compound; symmetry; theory; result
MoNi4As2; P4_2/mnm; r2SCAN meta-GGA; average volume per atom 12.4 A^3/atom
TaMn3; P3m1; PBEsol+DMFT at 600 K with a fixed double counting; "proportion of states on the magnetic ions at the poorer edge of the DMFT band gap, defined as 0 if the gap is absent or set by a broad band 0.00 %; average long-lived magnetic moment of the Mn atoms from DMFT 1.26 Bohr magnetons"